interstitial N at the NiAl(110)/Si-terminated 3C-SiC(111) interface, area per solute 1.16 nm², supercell with 10:14 surface cells, rotation angle 10.9°, in-plane strains in SiC of 1.4% and -0.6% by RPBE (remark: not checked against measurements; an idealized interface, with no sites tried inside the SiC) => ground-state-site segregation energy from an interstitial site in bulk NiAl (negative if energetically favourable) -2.67 eV
O in an interstitial site of the Σ3 (111)[1-10] symmetrical tilt boundary in CsCl-structured NiAl, solute concentration at the boundary of 1 atom/0.57 nm² by r2SCAN meta-GGA (remark: not checked against measurements) => ground-state-site segregation energy from an interstitial site in bulk NiAl (negative if energetically favourable) -1.41 eV
interstitial O at the coincidence interface of NiAl(110) with O-terminated α-quartz SiO2(0001), area per solute 1.74 nm², supercell with 15:8 surface cells, rotation angle 30°, in-plane strains in SiO2 of 2.9% and 0.8% by r2SCAN meta-GGA (remark: not checked against measurements; an idealized interface, with no sites tried inside the SiO2; the partner has distorted) => ground-state-site segregation energy from an interstitial site in bulk NiAl (negative if energetically favourable) -3.33 eV
interstitial B at the coincidence interface of NiAl(110) with bcc Ta(110), one solute atom per 0.70 nm², matched at 2:3 surface cells, rotated by 0°, Ta strained by 0.1% and 0.1% by DFT (PBEsol) (remark: not checked against measurements; an idealized interface, with no sites tried inside the Ta) => ground-state-site segregation energy from an interstitial site in bulk NiAl (negative if energetically favourable) -4.07 eV
interstitial C at the metastable form of the coincidence interface of NiAl(110) with N-terminated wurtzite AlN(000-1), most favourable interstitial site, a single solute atom per 0.93 nm², 8:11 in-plane cell ratio, misoriented by 12.4°, AlN strained 3.7%/-2.7% by r2SCAN meta-GGA (remark: not checked against measurements; an idealized interface, with no sites tried inside the AlN; the clean interface may be only metastable) => energy of the segregated solute minus that of the solute at an interstitial site in bulk NiAl -2.20 eV
interfacial oxygen interstitial in coincidence-matched NiAl(110)/Ru(0001), one solute atom per 0.93 nm², with Ru strained -0.2% and -2.2% to fit a 8:15 surface-cell match at 30° rotation by DFT (PBEsol) (remark: not checked against measurements; an idealized interface, with no sites tried inside the Ru) => ground-state-site segregation energy from an interstitial site in bulk NiAl (negative if energetically favourable) -0.68 eV